r2SCAN+rVV10 run on O vacancy near the polar 4H-SiC/SiO2 interfaces (model 3), 0.7 Å into the amorphous SiO2 from interface 1, the Si face, (0001), of 4H-SiC against SiO2, total charge 0, reaction: among the atoms of Si-Si + H2, a step that breaks H-H and forms Si-H and Si-H (remark: one path at one site in one model; not checked against measurements) finished: reaction energy, ΔE = -1.94 eV